r2SCAN + SOC gives orthorhombic VLi4N3 [#73] a spin splitting of the valence band of 0.00 meV, a linear-in-k valence-band spin-splitting parameter of 0.00 eV Å, a conduction-band spin splitting Δc of 0.00 meV and a conduction band spin splitting parameter αc of 0.00 eV Å.
r2SCAN+rVV10 gives triclinic OsCl4F2 [#2] a calculated total gap width in the non-metallic spin channel of 0.86 eV.